Simulation summary

A nanosheet of BePS3 was studied in HSE06, where its calculated minimum direct energy gap equals 3.095 eV.